Simulation summary

monoclinic Ge3 Sn2 [Cm], Bi_Sn (site 1 of 4), substituted fraction x = 1/12
functional: DFT (PBEsol)
average DOS within approximately ±0.4 eV of the Fermi level: 0.178 states/eV per atom

tetragonal Co2 Ge2 Lu1 [I4/mmm], In_Ge, substituted fraction x = 1/10
functional: HSE06 hybrid DFT
average DOS within approximately ±0.4 eV of the Fermi level: 0.255 states/eV per atom

chalcopyrite CuBS2, Au_B, substituted fraction x = 1/8
functional: r²SCAN+rVV10
remark: doubtful: the moment doesn't fit the electron count, so bands are partly filled on this k-mesh
total spin magnetic moment of the cell: 0.593 μB
maximum site-projected spin moment: 0.049 μB

orthorhombic Ag3 Cu1 In1 [Pnma], (100) surface plane, 7.0 Å thick layer
functional: r2SCAN meta-GGA
surface energy: 1.08 J/m²

orthorhombic Cu1 La2 Mg4 Pt1 [Amm2], (010) surface plane, 10.8 Å thick layer
functional: HSE06 hybrid DFT
remark: doubtful: it includes the strain energy of another functional's geometry
surface energy: 0.99 J/m²

MgSc3Ir2 [P4/mmm], (110) surface, 6.6 Å film
functional: PET-MAD-S 1.6 (machine-learned potential)
surface energy: 1.45 J/m²

triclinic Al28 As12 In7 S2 Sb21 [P1], near configuration
functional: rev-vdW-DF2
remark: doubtful: it includes the strain energy of another functional's geometry
defect–defect interaction energy (negative if attractive): -0.105 eV

cubic Cs2 I6 Po1 [Fm-3m], (111) surface plane, 20.3 Å thick layer
functional: r2SCAN meta-GGA
surface energy: 0.06 J/m²